{"compound": "osmium", "space_group": "P6₃/mmc", "system": "point defect Mn_Os", "method": "PBEsol on r2SCAN geometries", "remark": "not checked against measurements", "dissolution energy of Mn, referenced to bulk Mn [eV]": -0.16}
{"compound": "an extra Ir atom in amorphous SiO2 of low density", "system": "charge +2, Fermi level at mid-gap, mean over cells' lowest sites", "method": "PBEsol on r2SCAN geometries", "remark": "not checked against measurements; the glass is a bond-switching model", "dissolution energy relative to bulk Ir [eV]": 8.34, "insertion energy relative to an isolated Ir atom [eV]": -0.04}
{"compound": "titanium carbide", "space_group": "Fm3̄m", "system": "point defect Ca_Ti, Δμi ≤ 0 and vacancy E_f ≥ 0 as the only bounds on the rich limits, no limits from other compounds", "method": "optB86b-vdW on r2SCAN geometries", "remark": "not checked against measurements", "Ca impurity formation energy in the Ti-rich limit, referenced to bulk Ca [eV]": 4.29, "Ca impurity formation energy in the C-rich limit, referenced to bulk Ca [eV]": 3.42}
{"compound": "Hf_i in amorphous HfO₂", "system": "q = +4, EF = Eg/2 above the VBM, average of the lowest-energy sites of all cells", "method": "r2SCAN", "remark": "not checked against measurements; a learned potential made the glass; the glass settled further in some cells", "dissolution energy relative to bulk Hf [eV]": -4.50, "insertion energy relative to an isolated Hf atom [eV]": -10.86}
{"compound": "TiSi2", "space_group": "Fddd", "system": "interstitial Os", "method": "PBEsol on r2SCAN geometries", "remark": "not checked against measurements", "dissolution energy of Os, referenced to bulk Os [eV]": 3.10}
{"compound": "ScAl", "space_group": "Pm3̄m", "system": "point defect Au_Al", "method": "r2SCAN", "remark": "not checked against measurements", "dissolution energy of Au with elemental bulk Au and Al as reference states [eV]": -0.44}
{"compound": "titanium diboride", "space_group": "P6/mmm", "system": "point defect Taᵢ", "method": "optB86b-vdW on r2SCAN geometries", "remark": "not checked against measurements; may not be converged with the cell's size; it pushes an atom of Ti off its site", "dissolution energy of Ta, referenced to bulk Ta [eV]": 11.21}
{"compound": "NbC", "space_group": "Fm-3m", "system": "interstitial F, most stable site, F taken from F2 gas", "method": "r2SCAN+rVV10 on rescaled r2SCAN geometries", "remark": "not checked against measurements; the defect's cell may have distorted, which slightly raises its energy", "dissolution energy neglecting zero-point vibrations [eV]": 1.25, "solution energy E_sol with r²SCAN ZPE [eV]": 1.27}
{"compound": "platinum dialuminide", "space_group": "Fm3̄m", "system": "point defect Arᵢ, Ar replaces Pt and the displaced Pt goes off-lattice (lowest-energy site), 8 Al/1 Pt neighbours, vs. Ar gas", "method": "RPBE on rescaled r2SCAN geometries", "remark": "not checked against measurements; the lowest interstitial has a host atom off its site, which may take a high barrier to reach; in the undisturbed crystal it would dissolve less, bind to vacancies much more strongly and perhaps move faster", "dissolution energy neglecting zero-point vibrations [eV]": 4.89, "solution energy E_sol with r²SCAN ZPE [eV]": 4.91}
{"compound": "one additional Ir atom in an amorphous SiOₓ network with x = 1.5", "system": "q = +3, EF = Eg/2 above the VBM, average of the lowest-energy sites of all cells", "method": "r2SCAN", "remark": "not checked against measurements; the glass is a bond-switching model", "dissolution energy relative to bulk Ir [eV]": 6.83, "insertion energy relative to an isolated Ir atom [eV]": -0.27}
{"compound": "molybdenum phosphide", "space_group": "P6̄m2", "system": "point defect Zn_P", "method": "PBEsol on r2SCAN geometries", "remark": "not checked against measurements", "dissolution energy of Zn with elemental bulk Zn and P as reference states [eV]": 2.24}
{"compound": "Ni_i in amorphous Si₂N₂O", "system": "q = -1, EF = Eg/2 above the VBM, average of the lowest-energy sites of all cells", "method": "PBEsol on r2SCAN geometries", "remark": "not checked against measurements; a learned potential made the glass; the guest binds to a flaw of the glass in some cells", "dissolution energy relative to bulk Ni [eV]": 2.27, "insertion energy relative to an isolated Ni atom [eV]": -3.19}
{"compound": "titanium nitride", "space_group": "Fm3̄m", "system": "point defect Ir_Ti", "method": "r2SCAN", "remark": "not checked against measurements", "dissolution energy of Ir with elemental bulk Ir and Ti as reference states [eV]": 6.68}
{"compound": "Nb₄N₃", "space_group": "I4/mmm", "system": "point defect Re_Nb, most favorable crystallographically distinct site, rich conditions limited only by the pure elements or spontaneous vacancies, no other intermetallics or compounds included", "method": "PBEsol on r2SCAN geometries", "remark": "not checked against measurements", "Re impurity formation energy in the Nb-rich limit, referenced to bulk Re [eV]": 2.03, "Re impurity formation energy in the N-rich limit, referenced to bulk Re [eV]": 0.00}
{"compound": "tantalum", "space_group": "Im3̄m", "system": "point defect Irᵢ", "method": "RPBE on r2SCAN geometries", "remark": "not checked against measurements", "dissolution energy of Ir, referenced to bulk Ir [eV]": 2.52}
{"compound": "K_i in amorphous TeO₂", "system": "q = +1, EF = Eg/2 above the VBM, average of the lowest-energy sites of all cells", "method": "r2SCAN", "remark": "not checked against measurements; a learned potential made the glass", "dissolution energy relative to bulk K [eV]": -2.33, "insertion energy relative to an isolated K atom [eV]": -3.18}
{"compound": "ruthenium monosilicide", "space_group": "Pm3̄m", "system": "point defect Pdᵢ", "method": "RPBE on r2SCAN geometries", "remark": "not checked against measurements; it pushes an atom of Si off its site", "dissolution energy of Pd, referenced to bulk Pd [eV]": 6.82}
{"compound": "cobalt aluminide", "space_group": "Pm3̄m", "system": "Br bound to the Al vacancy, Br with 8 Co and 6 Al neighbors, including Al vacancy formation, chemical potentials from gaseous Br₂ for Br and the pure element for Al", "method": "r2SCAN", "remark": "not checked against measurements; run without spin, though r2SCAN would give the crystal moments", "dissolution energy neglecting zero-point vibrations [eV]": 6.18, "heat of solution with zero-point correction [eV]": 6.19}
{"compound": "Bi_i in amorphous La₂O₃", "system": "q = +5, EF = Eg/2 above the VBM, average of the lowest-energy sites of all cells", "method": "DD-PBE0 on r2SCAN geometries", "remark": "not checked against measurements; a learned potential made the glass; the glass settled further in some cells; charge or spin leaves the guest in some cells; this method may prefer other sites", "insertion energy relative to an isolated Bi atom [eV]": 0.70}
{"compound": "titanium monosilicide", "space_group": "Pnma", "system": "point defect Pᵢ, energetically preferred site, P with 4 Ti and 4 Si neighbors, referenced to P2 gas", "method": "r2SCAN", "remark": "not checked against measurements", "dissolution energy neglecting zero-point vibrations [eV]": 2.09, "heat of solution with zero-point correction [eV]": 2.13}
{"compound": "interstitial Hf atom in amorphous hydrogenated silicon nitride, a-SiN:H, containing 20 at.% H", "system": "q = +2, EF = Eg/2 above the VBM, average of the lowest-energy sites of all cells", "method": "r2SCAN", "remark": "not checked against measurements; the glass is a bond-switching model", "dissolution energy relative to bulk Hf [eV]": 0.68, "insertion energy relative to an isolated Hf atom [eV]": -5.68}
{"compound": "zirconium diboride", "space_group": "P6/mmm", "system": "point defect Ir_B, Δμi ≤ 0 and vacancy E_f ≥ 0 as the only bounds on the rich limits, no limits from other compounds", "method": "optB86b-vdW on r2SCAN geometries", "remark": "not checked against measurements; may not be converged with the cell's size", "Ir impurity formation energy in the Zr-rich limit, referenced to bulk Ir [eV]": 2.99, "Ir impurity formation energy in the B-rich limit, referenced to bulk Ir [eV]": 4.57}
{"compound": "tantalum nitride", "space_group": "P6̄m2", "system": "point defect Sc_Ta, Δμi ≤ 0 and vacancy E_f ≥ 0 as the only bounds on the rich limits, no limits from other compounds", "method": "optB86b-vdW on r2SCAN geometries", "remark": "not checked against measurements", "Sc impurity formation energy in the Ta-rich limit, referenced to bulk Sc [eV]": -0.18, "Sc impurity formation energy in the N-rich limit, referenced to bulk Sc [eV]": -2.85}
{"compound": "OsAl", "space_group": "Pm3̄m", "system": "point defect Be_Al, Δμi ≤ 0 and vacancy E_f ≥ 0 as the only bounds on the rich limits, no limits from other compounds", "method": "r2SCAN", "remark": "not checked against measurements", "Be impurity formation energy in the Os-rich limit, referenced to bulk Be [eV]": 0.38, "Be impurity formation energy in the Al-rich limit, referenced to bulk Be [eV]": 1.27}
{"compound": "an extra Zn atom in amorphous W36Si14N50", "system": "relaxed from the largest voids, mean over sites", "method": "r2SCAN", "remark": "not checked against measurements; a learned potential made the glass", "dissolution energy relative to bulk Zn [eV]": 0.26}
{"compound": "hafnium carbide", "space_group": "Fm3̄m", "system": "point defect Sb_Hf", "method": "r2SCAN", "remark": "not checked against measurements", "dissolution energy of Sb with elemental bulk Sb and Hf as reference states [eV]": 6.91}
{"compound": "molybdenum mononitride", "space_group": "Pnma", "system": "point defect Ir_Mo, Δμi ≤ 0 and vacancy E_f ≥ 0 as the only bounds on the rich limits, no limits from other compounds", "method": "optB86b-vdW on r2SCAN geometries", "remark": "not checked against measurements; the perfect host can distort, which makes this less sure", "Ir impurity formation energy in the Mo-rich limit, referenced to bulk Ir [eV]": 3.29, "Ir impurity formation energy in the N-rich limit, referenced to bulk Ir [eV]": 2.22}
{"compound": "amorphous TiSi2O6", "system": "one Ar atom, at one cell's lowest site, centred 3.23 Å from the nearest atom of the undisturbed glass, closest contact Ar to O 3.25 Å", "method": "rev-vdW-DF2 on r2SCAN+rVV10 geometries", "remark": "not checked against measurements; a learned potential made the glass", "incorporation energy relative to the isolated gas species (negative if bound) [eV]": -0.24}
{"compound": "an extra La atom in amorphous CaMgSi2O6", "system": "charge +2, Fermi level at mid-gap, mean over cells' lowest sites", "method": "PBEsol on r2SCAN geometries", "remark": "not checked against measurements; a learned potential made the glass; charge or spin leaves the guest in some cells", "dissolution energy relative to bulk La [eV]": -2.89, "insertion energy relative to an isolated La atom [eV]": -7.63}
{"compound": "purple plague", "space_group": "Fm3̄m", "system": "point defect Cr_Al, Δμi ≤ 0 and vacancy E_f ≥ 0 as the only bounds on the rich limits, no limits from other compounds", "method": "RPBE on r2SCAN geometries", "remark": "not checked against measurements", "Cr impurity formation energy in the Au-rich limit, referenced to bulk Cr [eV]": 0.75, "Cr impurity formation energy in the Al-rich limit, referenced to bulk Cr [eV]": 1.38}
{"compound": "NbSi2", "space_group": "P6222", "system": "Mg on Nb's site, rich limits set by the pure elements or spontaneous vacancies, ignoring other compounds", "method": "r2SCAN", "remark": "not checked against measurements", "Mg impurity formation energy in the Nb-rich limit, referenced to bulk Mg [eV]": 3.01, "Mg impurity formation energy in the Si-rich limit, referenced to bulk Mg [eV]": 1.40}
{"compound": "La_i in amorphous W₄N", "system": "optimized from starting points in the largest free-volume pockets, avg. over sites", "method": "RPBE on r2SCAN geometries", "remark": "not checked against measurements; a learned potential made the glass", "dissolution energy relative to bulk La [eV]": 1.73}